Computed values

Within AM05, the neutral V_Cl defect (5-fold site) in Na2MnCl4 (Pbam) (28-atom simulation cell) is found to have a net spin moment of the cell of 19 μB and a largest spin moment on one atom of 4.101 μB.

Within revPBE+D3(BJ), Sr2CN2Cl2(010) surface (C2/m) (6.3 Å thick layer) is found to have an ionization potential of 4.49 eV.